1. Cu3VS4 [No. 215], temperature: 300, grain: 50: Boltzmann equation in PET-MAD, on a structure that the potential relaxed and DFT didn't average lattice thermal conductivity at 300 K from the Boltzmann transport equation with a machine-learned potential 8.15 W m⁻¹ K⁻¹, largest principal value of the lattice thermal conductivity tensor at 300 K (machine learning interatomic potential, phonon BTE) 8.15 W m⁻¹ K⁻¹, MLIP-BTE phonon thermal conductivity at 300 K, minimised over all directions 8.15 W m⁻¹ K⁻¹, lattice thermal conductivity anisotropy ratio κ_max/κ_min at 300 K (BTE, machine-learned potential) 1.00, average isotopically pure lattice thermal conductivity at 300 K (BTE, machine-learning potential) 8.23 W m⁻¹ K⁻¹, phonon ⟨Γ/ω⟩ at 300 K (MLIP, BTE) 1.78 %
2. Lu6CrO12 [No. 148], temperature: 300: Boltzmann equation in PET-MAD, on a structure that the potential relaxed and DFT didn't average lattice thermal conductivity at 300 K from the Boltzmann transport equation with a machine-learned potential 1.71 W m⁻¹ K⁻¹, largest principal value of the lattice thermal conductivity tensor at 300 K (machine learning interatomic potential, phonon BTE) 1.97 W m⁻¹ K⁻¹, MLIP-BTE phonon thermal conductivity at 300 K, minimised over all directions 1.58 W m⁻¹ K⁻¹, lattice thermal conductivity anisotropy ratio κ_max/κ_min at 300 K (BTE, machine-learned potential) 1.25, average isotopically pure lattice thermal conductivity at 300 K (BTE, machine-learning potential) 1.71 W m⁻¹ K⁻¹, phonon ⟨Γ/ω⟩ at 300 K (MLIP, BTE) 6.88 %
3. GdYCu2O4 [P-3m1], temperature: 300: Boltzmann equation in PET-OMat, on a structure that the potential relaxed and DFT didn't average lattice thermal conductivity at 300 K from the Boltzmann transport equation with a machine-learned potential 14.72 W m⁻¹ K⁻¹, largest principal value of the lattice thermal conductivity tensor at 300 K (machine learning interatomic potential, phonon BTE) 17.54 W m⁻¹ K⁻¹, MLIP-BTE phonon thermal conductivity at 300 K, minimised over all directions 13.31 W m⁻¹ K⁻¹, lattice thermal conductivity anisotropy ratio κ_max/κ_min at 300 K (BTE, machine-learned potential) 1.32, average isotopically pure lattice thermal conductivity at 300 K (BTE, machine-learning potential) 14.90 W m⁻¹ K⁻¹, phonon ⟨Γ/ω⟩ at 300 K (MLIP, BTE) 2.66 %
4. LiNbO2 (lithium niobite) [No. 160], temperature: 300: Boltzmann equation in PET-MAD, on a structure that the potential relaxed and DFT didn't average lattice thermal conductivity at 300 K from the Boltzmann transport equation with a machine-learned potential 15.26 W m⁻¹ K⁻¹, largest principal value of the lattice thermal conductivity tensor at 300 K (machine learning interatomic potential, phonon BTE) 20.29 W m⁻¹ K⁻¹, MLIP-BTE phonon thermal conductivity at 300 K, minimised over all directions 5.20 W m⁻¹ K⁻¹, lattice thermal conductivity anisotropy ratio κ_max/κ_min at 300 K (BTE, machine-learned potential) 3.90, average isotopically pure lattice thermal conductivity at 300 K (BTE, machine-learning potential) 15.35 W m⁻¹ K⁻¹, phonon ⟨Γ/ω⟩ at 300 K (MLIP, BTE) 2.84 %
5. Pt2TiO6 [No. 150], temperature: 300: Boltzmann equation in PET-MAD, on a structure that the potential relaxed and DFT didn't average lattice thermal conductivity at 300 K from the Boltzmann transport equation with a machine-learned potential 28.88 W m⁻¹ K⁻¹, largest principal value of the lattice thermal conductivity tensor at 300 K (machine learning interatomic potential, phonon BTE) 34.78 W m⁻¹ K⁻¹, MLIP-BTE phonon thermal conductivity at 300 K, minimised over all directions 25.93 W m⁻¹ K⁻¹, lattice thermal conductivity anisotropy ratio κ_max/κ_min at 300 K (BTE, machine-learned potential) 1.34, average isotopically pure lattice thermal conductivity at 300 K (BTE, machine-learning potential) 29.49 W m⁻¹ K⁻¹, phonon ⟨Γ/ω⟩ at 300 K (MLIP, BTE) 0.63 %
6. Al2O3 (aluminium oxide) [No. 167], temperature: 300, grain: 20: Boltzmann equation in PET-MAD, on a structure that the potential relaxed and DFT didn't average lattice thermal conductivity at 300 K from the Boltzmann transport equation with a machine-learned potential 31.22 W m⁻¹ K⁻¹, largest principal value of the lattice thermal conductivity tensor at 300 K (machine learning interatomic potential, phonon BTE) 33.78 W m⁻¹ K⁻¹, MLIP-BTE phonon thermal conductivity at 300 K, minimised over all directions 29.94 W m⁻¹ K⁻¹, lattice thermal conductivity anisotropy ratio κ_max/κ_min at 300 K (BTE, machine-learned potential) 1.13, average isotopically pure lattice thermal conductivity at 300 K (BTE, machine-learning potential) 31.26 W m⁻¹ K⁻¹, phonon ⟨Γ/ω⟩ at 300 K (MLIP, BTE) 0.80 %; vs experiment: thermal conductivity = 35 W/(m K) (trigonal)
7. LiSiAsO5 [P321], temperature: 300: Boltzmann equation in PET-MAD, on a structure that the potential relaxed and DFT didn't average lattice thermal conductivity at 300 K from the Boltzmann transport equation with a machine-learned potential 13.37 W m⁻¹ K⁻¹, largest principal value of the lattice thermal conductivity tensor at 300 K (machine learning interatomic potential, phonon BTE) 14.20 W m⁻¹ K⁻¹, MLIP-BTE phonon thermal conductivity at 300 K, minimised over all directions 11.72 W m⁻¹ K⁻¹, lattice thermal conductivity anisotropy ratio κ_max/κ_min at 300 K (BTE, machine-learned potential) 1.21, average isotopically pure lattice thermal conductivity at 300 K (BTE, machine-learning potential) 13.50 W m⁻¹ K⁻¹, phonon ⟨Γ/ω⟩ at 300 K (MLIP, BTE) 1.22 %
8. Cs2Cd3Te4 [No. 72], temperature: 300: Boltzmann equation in PET-MAD, on a structure that the potential relaxed and DFT didn't average lattice thermal conductivity at 300 K from the Boltzmann transport equation with a machine-learned potential 0.42 W m⁻¹ K⁻¹, largest principal value of the lattice thermal conductivity tensor at 300 K (machine learning interatomic potential, phonon BTE) 0.46 W m⁻¹ K⁻¹, MLIP-BTE phonon thermal conductivity at 300 K, minimised over all directions 0.33 W m⁻¹ K⁻¹, lattice thermal conductivity anisotropy ratio κ_max/κ_min at 300 K (BTE, machine-learned potential) 1.39, average isotopically pure lattice thermal conductivity at 300 K (BTE, machine-learning potential) 0.42 W m⁻¹ K⁻¹, phonon ⟨Γ/ω⟩ at 300 K (MLIP, BTE) 4.54 %
9. SrLaMgTaN4 [No. 14], temperature: 300: Boltzmann equation in PET-OMat, on a structure that the potential relaxed and DFT didn't average lattice thermal conductivity at 300 K from the Boltzmann transport equation with a machine-learned potential 3.86 W m⁻¹ K⁻¹, largest principal value of the lattice thermal conductivity tensor at 300 K (machine learning interatomic potential, phonon BTE) 4.68 W m⁻¹ K⁻¹, MLIP-BTE phonon thermal conductivity at 300 K, minimised over all directions 2.68 W m⁻¹ K⁻¹, lattice thermal conductivity anisotropy ratio κ_max/κ_min at 300 K (BTE, machine-learned potential) 1.75, average isotopically pure lattice thermal conductivity at 300 K (BTE, machine-learning potential) 3.87 W m⁻¹ K⁻¹, phonon ⟨Γ/ω⟩ at 300 K (MLIP, BTE) 1.97 %
10. CuRhO2 [No. 166], temperature: 300: Boltzmann equation in PET-MAD, on a structure that the potential relaxed and DFT didn't average lattice thermal conductivity at 300 K from the Boltzmann transport equation with a machine-learned potential 49.55 W m⁻¹ K⁻¹, largest principal value of the lattice thermal conductivity tensor at 300 K (machine learning interatomic potential, phonon BTE) 49.86 W m⁻¹ K⁻¹, MLIP-BTE phonon thermal conductivity at 300 K, minimised over all directions 48.93 W m⁻¹ K⁻¹, lattice thermal conductivity anisotropy ratio κ_max/κ_min at 300 K (BTE, machine-learned potential) 1.02, average isotopically pure lattice thermal conductivity at 300 K (BTE, machine-learning potential) 50.63 W m⁻¹ K⁻¹, phonon ⟨Γ/ω⟩ at 300 K (MLIP, BTE) 2.99 %
11. SrNi4O8 [R-3m], temperature: 300: Boltzmann equation in PET-MAD, on a structure that the potential relaxed and DFT didn't average lattice thermal conductivity at 300 K from the Boltzmann transport equation with a machine-learned potential 4.04 W m⁻¹ K⁻¹, largest principal value of the lattice thermal conductivity tensor at 300 K (machine learning interatomic potential, phonon BTE) 4.92 W m⁻¹ K⁻¹, MLIP-BTE phonon thermal conductivity at 300 K, minimised over all directions 2.27 W m⁻¹ K⁻¹, lattice thermal conductivity anisotropy ratio κ_max/κ_min at 300 K (BTE, machine-learned potential) 2.16, average isotopically pure lattice thermal conductivity at 300 K (BTE, machine-learning potential) 4.06 W m⁻¹ K⁻¹, phonon ⟨Γ/ω⟩ at 300 K (MLIP, BTE) 4.54 %
12. BaNiO3 [P63/mmc], temperature: 300, grain: 50: Boltzmann equation in PET-MAD, on a structure that the potential relaxed and DFT didn't average lattice thermal conductivity at 300 K from the Boltzmann transport equation with a machine-learned potential 16.72 W m⁻¹ K⁻¹, largest principal value of the lattice thermal conductivity tensor at 300 K (machine learning interatomic potential, phonon BTE) 43.89 W m⁻¹ K⁻¹, MLIP-BTE phonon thermal conductivity at 300 K, minimised over all directions 3.13 W m⁻¹ K⁻¹, lattice thermal conductivity anisotropy ratio κ_max/κ_min at 300 K (BTE, machine-learned potential) 14.00, average isotopically pure lattice thermal conductivity at 300 K (BTE, machine-learning potential) 17.79 W m⁻¹ K⁻¹, phonon ⟨Γ/ω⟩ at 300 K (MLIP, BTE) 1.41 %
13. LaBO3 (lanthanum orthoborate) [No. 62], temperature: 300: Boltzmann equation in PET-MAD, on a structure that the potential relaxed and DFT didn't average lattice thermal conductivity at 300 K from the Boltzmann transport equation with a machine-learned potential 3.36 W m⁻¹ K⁻¹, largest principal value of the lattice thermal conductivity tensor at 300 K (machine learning interatomic potential, phonon BTE) 3.67 W m⁻¹ K⁻¹, MLIP-BTE phonon thermal conductivity at 300 K, minimised over all directions 3.08 W m⁻¹ K⁻¹, lattice thermal conductivity anisotropy ratio κ_max/κ_min at 300 K (BTE, machine-learned potential) 1.19, average isotopically pure lattice thermal conductivity at 300 K (BTE, machine-learning potential) 3.59 W m⁻¹ K⁻¹, phonon ⟨Γ/ω⟩ at 300 K (MLIP, BTE) 2.55 %
14. CsHgSbTe3 [No. 9], temperature: 300: Boltzmann equation in PET-MAD, on a structure that the potential relaxed and DFT didn't average lattice thermal conductivity at 300 K from the Boltzmann transport equation with a machine-learned potential 0.35 W m⁻¹ K⁻¹, largest principal value of the lattice thermal conductivity tensor at 300 K (machine learning interatomic potential, phonon BTE) 0.44 W m⁻¹ K⁻¹, MLIP-BTE phonon thermal conductivity at 300 K, minimised over all directions 0.23 W m⁻¹ K⁻¹, lattice thermal conductivity anisotropy ratio κ_max/κ_min at 300 K (BTE, machine-learned potential) 1.90, average isotopically pure lattice thermal conductivity at 300 K (BTE, machine-learning potential) 0.35 W m⁻¹ K⁻¹, phonon ⟨Γ/ω⟩ at 300 K (MLIP, BTE) 6.50 %
15. PbSnGe2Te4 [No. 160], temperature: 300: Boltzmann equation in PET-MAD, on a structure that the potential relaxed and DFT didn't average lattice thermal conductivity at 300 K from the Boltzmann transport equation with a machine-learned potential 1.12 W m⁻¹ K⁻¹, largest principal value of the lattice thermal conductivity tensor at 300 K (machine learning interatomic potential, phonon BTE) 1.29 W m⁻¹ K⁻¹, MLIP-BTE phonon thermal conductivity at 300 K, minimised over all directions 0.79 W m⁻¹ K⁻¹, lattice thermal conductivity anisotropy ratio κ_max/κ_min at 300 K (BTE, machine-learned potential) 1.63, average isotopically pure lattice thermal conductivity at 300 K (BTE, machine-learning potential) 1.13 W m⁻¹ K⁻¹, phonon ⟨Γ/ω⟩ at 300 K (MLIP, BTE) 3.55 %
16. LaCuO2 [No. 166], temperature: 300: Boltzmann equation in PET-MAD, on a structure that the potential relaxed and DFT didn't average lattice thermal conductivity at 300 K from the Boltzmann transport equation with a machine-learned potential 14.78 W m⁻¹ K⁻¹, largest principal value of the lattice thermal conductivity tensor at 300 K (machine learning interatomic potential, phonon BTE) 16.04 W m⁻¹ K⁻¹, MLIP-BTE phonon thermal conductivity at 300 K, minimised over all directions 14.15 W m⁻¹ K⁻¹, lattice thermal conductivity anisotropy ratio κ_max/κ_min at 300 K (BTE, machine-learned potential) 1.13, average isotopically pure lattice thermal conductivity at 300 K (BTE, machine-learning potential) 14.83 W m⁻¹ K⁻¹, phonon ⟨Γ/ω⟩ at 300 K (MLIP, BTE) 2.68 %